DFT results

formula  case  functional  remark  Ga 2p core-level binding energy shift relative to the Ga average in the defect-free film [eV]
amorphous gallium zinc oxide with an atomic Ga:Zn ratio of 5:1  Ga atom (neighbours O at 1.82, 1.82 and 1.89 Å; H at 1.58 Å; nearest metal Ga at 3.12 Å; 1.58 Å from the defect) at an O vacancy holding two H (charge +2; as one H on metal and a hydroxyl; the missing O was bonded to 3 Ga; nearest metals Ga at 1.8 Å, Ga at 2.0 Å, Ga at 2.2 Å, Ga at 3.1 Å and Zn at 3.6 Å)  HSE06 ΔSCF on r²SCAN geometries  not checked against measurements; a learned potential made the glass; without the cell's charged background, about 0.2 eV higher per unit of positive charge  0.28